DFT results

Task: estimate the DFT-r2SCAN result for Ag1 Cu1 F6 Na1 [P4_2nm].
Answer: hole effective mass in the ab plane 4.7 m_0 and hole effective mass along c 17 m_0

Q: What does r2SCAN+rVV10 give for Br2 Ca4 Te3 [C2/m]?
A: The hole effective mass along the b axis is 0.35 m_0, the effective hole mass parallel to a is 1.1 m_0 and the hole effective mass mh* normal to the (001) plane is 8.2 m_0.

Q: What does r2SCAN+rVV10 give for Ba2 Np1 S2 Se2 [I4/mmm]?
A: The hole effective mass in the ab plane is 2.6 m_0 and the hole effective mass along c is 3.1 m_0.

Task: estimate the DFT-r2SCAN result for B6 Ba3 Ge2 O16 [P-1].
Answer: hole effective mass at 28° from the c* axis 3.8 m_0, effective mass of holes at 12° to the ac-plane normal 12 m_0 and hole mass 19° off the a-axis 28 m_0

Q: What does DFT-r2SCAN give for Sr2AcGaO5 [I4/mcm]?
A: The hole effective mass in the ab plane is 1.6 m_0 and the hole effective mass along c is 27 m_0.

Q: What does r2SCAN+rVV10 give for Cl7 Hg3 Tl1 [C2/m]?
A: The hole effective mass at 4° from the c* axis is 0.30 m_0, the hole mass 4° off the a-axis is 5.7 m_0 and the hole effective mass along the b axis is 12 m_0.

Task: estimate the r2SCAN+U+rVV10 result for Cl1 Co1 F2 [P-1].
Answer: effective hole mass parallel to a 1.3 m_0 and hole effective mass along the b axis 11 m_0

Q: What does DFT-r2SCAN give for Ca2 F7 Sr1 [Cm]?
A: The hole mass 3° off the a-axis is 6.4 m_0, the hole effective mass along the b axis is 9.6 m_0 and the hole effective mass at 3° from the c* axis is 14 m_0.

Q: What does DFT-r2SCAN give for Na3Ag(CO3)2 [C2/m]?
A: The hole effective mass along the b axis is 0.63 m_0 and the hole effective mass along c is 6.9 m_0.

Task: estimate the r2SCAN+rVV10 result for Ba2 S3 [Cm].
Answer: hole effective mass at 2 degrees from the direction perpendicular to the bc plane 1.0 m_0, hole effective mass at 2° from the c axis 1.6 m_0 and hole effective mass along the b axis 1.7 m_0

Task: estimate the r2SCAN+rVV10 result for C13H10Cl2N2O [C2/c].
Answer: hole effective mass along the b axis 4.2 m_0 and hole mass mh at 24 degrees from [101] 10 m_0

Q: What does r2SCAN+rVV10 give for K7O2BrCl2 [I4/mmm]?
A: The hole effective mass in the ab plane is 1.2 m_0.